Relaxed structures from a DFT study of Be on Al's site next to a vacancy of N in AlN (P63mc)

They can include metastable forms, forms that only their symmetry keeps from distorting, and reference structures, such as a clean host or a free molecule. Many lattices were held, and may come from another functional. Learned potentials proposed many of the starting structures, and made any amorphous part.

A supercell with the defect (35 Al, 1 Be and 35 N atoms, charge +1, net moment 1 μB), relaxed in r2SCAN:
71
Lattice="-7.7678 -2.6908 -4.9789 7.7678 2.6908 -4.9789 4.6607 -8.0725 4.9789" pbc="T T T"
N 1.554 -0.893 -8.057
N -1.558 -0.881 -8.046
Al -0.004 -1.787 -7.461
N -1.551 -4.475 -5.57
N 1.549 -4.481 -5.585
N 4.649 -4.494 -5.571
N -3.114 -1.78 -5.573
N -0.017 -1.778 -5.561
N 3.107 -1.794 -5.564
N 4.665 0.895 -5.57
Al 1.576 -6.265 -5.01
Al 4.645 -6.29 -4.969
Al -3.105 -3.596 -4.977
Al 0.004 -3.576 -4.973
Al 3.079 -3.584 -4.973
Al -1.567 -0.85 -4.966
Al 1.546 -0.899 -4.976
Al 4.654 -0.89 -4.977
Al 6.222 1.793 -4.973
N -4.653 -6.271 -3.078
N -1.563 -6.273 -3.085
N 1.553 -6.278 -3.094
N 4.647 -6.281 -3.073
N 7.766 -6.269 -3.082
N -3.104 -3.584 -3.079
N 0.013 -3.599 -3.067
N 3.104 -3.597 -3.073
N 6.223 -3.59 -3.082
N -1.55 -0.901 -3.074
N 1.554 -0.899 -3.076
N 4.663 -0.898 -3.079
N 7.767 -0.889 -3.074
Al -0.002 -7.178 -2.759
Al -3.119 -7.182 -2.496
Al 6.194 -7.179 -2.484
Al -4.661 -4.483 -2.486
Al -1.547 -4.474 -2.496
Al 4.651 -4.495 -2.481
Al 7.807 -4.461 -2.523
Al -3.089 -1.795 -2.485
Al 0.002 -1.802 -2.486
Al 3.105 -1.799 -2.49
Al 6.222 -1.774 -2.485
Al 9.321 -1.792 -2.513
Al 4.671 0.896 -2.496
Al 3.087 -7.164 -2.441
Al 1.557 -4.505 -2.442
N -1.568 -9.875 -0.592
N 6.209 -7.176 -0.592
N -1.545 -4.497 -0.594
N 4.668 -4.479 -0.591
N 7.776 -4.481 -0.588
N 10.878 -4.489 -0.605
N -0.001 -1.819 -0.584
N 3.107 -1.793 -0.59
N 3.055 -7.119 -0.546
N 1.577 -4.556 -0.547
Al -0.015 -9.114 0.047
Al 4.658 -6.274 0
Al 7.767 -6.294 -0.037
Al -1.684 -6.219 0.046
Al 0.032 -3.625 0.012
Al 3.109 -3.588 0.001
Al 6.206 -3.575 -0.036
Al 1.542 -0.927 0.005
Be 1.914 -6.069 0.167
N 1.573 -6.266 1.834
N 4.668 -6.275 1.899
N 7.765 -6.292 1.892
Al 3.104 -7.176 2.467
Al 6.201 -7.185 2.482

A supercell with the defect (35 Al, 1 Be and 35 N atoms, charge +1, net moment 1 μB), relaxed in HSE06:
71
Lattice="-7.7678 -2.6908 -4.9789 7.7678 2.6908 -4.9789 4.6607 -8.0725 4.9789" pbc="T T T"
N 1.554 -0.893 -8.057
N -1.558 -0.881 -8.045
Al -0.004 -1.787 -7.461
N -1.551 -4.474 -5.57
N 1.549 -4.481 -5.586
N 4.65 -4.493 -5.57
N -3.115 -1.78 -5.573
N -0.018 -1.778 -5.56
N 3.107 -1.793 -5.563
N 4.665 0.895 -5.569
Al 1.577 -6.265 -5.011
Al 4.645 -6.289 -4.969
Al -3.104 -3.597 -4.978
Al 0.004 -3.576 -4.974
Al 3.078 -3.584 -4.974
Al 1.545 -0.899 -4.976
Al 4.654 -0.889 -4.977
Al -1.567 -0.849 -4.967
Al 6.222 1.794 -4.973
N -4.652 -6.271 -3.078
N -1.562 -6.273 -3.085
N 1.554 -6.278 -3.095
N 4.647 -6.281 -3.072
N 7.766 -6.268 -3.081
N -3.104 -3.584 -3.079
N 0.014 -3.599 -3.067
N 3.104 -3.597 -3.073
N 6.224 -3.59 -3.081
N -1.55 -0.901 -3.073
N 1.554 -0.899 -3.076
N 4.663 -0.898 -3.079
N 7.767 -0.889 -3.074
Al -0.001 -7.177 -2.768
Al -3.118 -7.181 -2.497
Al 6.193 -7.179 -2.483
Al -4.661 -4.483 -2.487
Al -1.547 -4.474 -2.496
Al 4.651 -4.495 -2.48
Al 7.807 -4.461 -2.521
Al -3.088 -1.795 -2.485
Al 0.002 -1.802 -2.486
Al 3.105 -1.799 -2.491
Al 6.223 -1.774 -2.485
Al 9.322 -1.793 -2.514
Al 4.671 0.896 -2.496
Al 3.087 -7.164 -2.44
Al 1.558 -4.505 -2.441
N -1.567 -9.875 -0.591
N 6.208 -7.176 -0.592
N -1.545 -4.497 -0.594
N 4.668 -4.479 -0.591
N 7.776 -4.481 -0.586
N 10.878 -4.489 -0.606
N -0.002 -1.82 -0.584
N 3.107 -1.793 -0.589
N 3.053 -7.117 -0.545
N 1.576 -4.558 -0.545
Al 4.656 -6.274 0
Al 7.766 -6.295 -0.038
Al -1.689 -6.215 0.05
Al 0.032 -3.626 0.012
Al 3.108 -3.589 0.001
Al 6.205 -3.574 -0.036
Al 1.541 -0.928 0.004
Al -0.014 -9.12 0.05
Be 1.912 -6.07 0.167
N 1.573 -6.266 1.832
N 4.668 -6.275 1.9
N 7.765 -6.291 1.893
Al 3.104 -7.175 2.465
Al 6.201 -7.185 2.482

A supercell with the defect (35 Al, 1 Be and 35 N atoms, charge +1, net moment 1 μB), relaxed in PBEsol:
71
Lattice="-7.7678 -2.6908 -4.9789 7.7678 2.6908 -4.9789 4.6607 -8.0725 4.9789" pbc="T T T"
N 1.555 -0.892 -8.057
N -1.557 -0.88 -8.046
Al -0.004 -1.787 -7.462
N -1.55 -4.474 -5.568
N 1.55 -4.481 -5.587
N 4.653 -4.495 -5.572
N -3.113 -1.779 -5.574
N -0.018 -1.777 -5.561
N 3.108 -1.794 -5.564
N 4.664 0.895 -5.568
Al 1.575 -6.266 -5.007
Al 4.643 -6.29 -4.969
Al -3.106 -3.595 -4.978
Al 0.006 -3.576 -4.975
Al 3.082 -3.585 -4.974
Al -1.567 -0.851 -4.968
Al 1.546 -0.899 -4.977
Al 4.656 -0.892 -4.978
Al 6.222 1.794 -4.974
N -4.654 -6.272 -3.079
N -1.564 -6.273 -3.081
N 1.554 -6.278 -3.093
N 4.646 -6.282 -3.072
N 7.766 -6.266 -3.081
N -3.105 -3.584 -3.079
N 0.015 -3.599 -3.068
N 3.104 -3.598 -3.073
N 6.225 -3.592 -3.081
N -1.55 -0.902 -3.073
N 1.554 -0.899 -3.076
N 4.663 -0.899 -3.079
N 7.767 -0.888 -3.074
Al -0.001 -7.177 -2.741
Al -3.12 -7.182 -2.498
Al 6.194 -7.178 -2.485
Al -4.662 -4.484 -2.488
Al -1.547 -4.472 -2.497
Al 4.652 -4.495 -2.482
Al 7.807 -4.461 -2.517
Al -3.091 -1.795 -2.486
Al 0.002 -1.801 -2.487
Al 3.105 -1.799 -2.492
Al 6.223 -1.776 -2.486
Al 9.321 -1.795 -2.516
Al 4.672 0.895 -2.497
Al 3.087 -7.164 -2.44
Al 1.558 -4.505 -2.441
N -1.567 -9.872 -0.592
N 6.207 -7.176 -0.592
N -1.542 -4.496 -0.595
N 4.668 -4.479 -0.59
N 7.776 -4.481 -0.587
N 10.876 -4.489 -0.607
N -0.001 -1.818 -0.584
N 3.106 -1.794 -0.59
N 3.045 -7.118 -0.544
N 1.573 -4.565 -0.545
Al -0.013 -9.099 0.042
Al 4.653 -6.275 -0.002
Al 7.766 -6.293 -0.034
Al -1.67 -6.224 0.042
Al 0.033 -3.624 0.011
Al 3.106 -3.591 -0.001
Al 6.207 -3.575 -0.032
Al 1.543 -0.924 0.004
Be 1.903 -6.074 0.164
N 1.569 -6.268 1.827
N 4.666 -6.276 1.899
N 7.764 -6.293 1.897
Al 3.102 -7.176 2.464
Al 6.199 -7.185 2.481

A supercell with the defect (35 Al, 1 Be and 35 N atoms, charge +1, net moment 1 μB), relaxed in RPBE:
71
Lattice="-7.7678 -2.6908 -4.9789 7.7678 2.6908 -4.9789 4.6607 -8.0725 4.9789" pbc="T T T"
N 1.555 -0.891 -8.057
N -1.557 -0.88 -8.047
Al -0.004 -1.786 -7.463
N -1.551 -4.476 -5.568
N 1.551 -4.484 -5.586
N 4.656 -4.496 -5.572
N -3.114 -1.775 -5.575
N -0.018 -1.777 -5.561
N 3.109 -1.795 -5.564
N 4.663 0.895 -5.568
Al 1.571 -6.268 -5.003
Al 4.643 -6.29 -4.969
Al -3.107 -3.594 -4.979
Al 0.006 -3.576 -4.976
Al 3.084 -3.586 -4.974
Al -1.567 -0.85 -4.967
Al 1.547 -0.899 -4.978
Al 4.657 -0.894 -4.979
Al 6.222 1.794 -4.975
N -4.654 -6.273 -3.079
N -1.562 -6.274 -3.075
N 1.551 -6.28 -3.087
N 4.645 -6.282 -3.071
N 7.765 -6.263 -3.086
N -3.105 -3.583 -3.079
N 0.016 -3.598 -3.069
N 3.104 -3.599 -3.073
N 6.228 -3.593 -3.087
N -1.551 -0.902 -3.073
N 1.555 -0.898 -3.077
N 4.664 -0.9 -3.079
N 7.767 -0.888 -3.073
Al -0.002 -7.177 -2.715
Al -3.12 -7.184 -2.498
Al 6.195 -7.176 -2.486
Al -4.662 -4.484 -2.488
Al -1.546 -4.471 -2.498
Al 4.654 -4.494 -2.484
Al 7.807 -4.461 -2.519
Al -3.093 -1.794 -2.487
Al 0.002 -1.801 -2.487
Al 3.105 -1.8 -2.492
Al 6.223 -1.778 -2.487
Al 9.321 -1.797 -2.516
Al 4.673 0.895 -2.498
Al 3.086 -7.165 -2.44
Al 1.557 -4.505 -2.441
N -1.567 -9.868 -0.593
N 6.207 -7.174 -0.591
N -1.538 -4.498 -0.596
N 4.669 -4.479 -0.591
N 7.775 -4.481 -0.59
N 10.874 -4.489 -0.607
N 0 -1.818 -0.584
N 3.106 -1.795 -0.59
N 3.039 -7.119 -0.545
N 1.57 -4.568 -0.546
Al -0.014 -9.088 0.035
Al 4.65 -6.276 -0.004
Al 7.765 -6.29 -0.03
Al -1.66 -6.229 0.034
Al 0.034 -3.624 0.011
Al 3.105 -3.593 -0.002
Al 6.209 -3.577 -0.029
Al 1.544 -0.922 0.003
Be 1.9 -6.076 0.162
N 1.566 -6.269 1.821
N 4.664 -6.276 1.897
N 7.764 -6.29 1.903
Al 3.099 -7.175 2.463
Al 6.198 -7.185 2.481
